Computed values

| Compound | Symmetry | System | Theory | Result | measured |
|---|---|---|---|---|---|
| α-Zn3P2 | P42/nmc | +1.2% uniaxial strain along [001] | PBE0@PBE | calculated band gap 1.82 eV | unstrained Zn3P2 (tetragonal, P42/nmc): band gap = 1.5 eV (direct) |
| NiAs-type BaO | - | under 16 GPa | DFT (PBEsol) | volume 17.4 Å³/atom | - |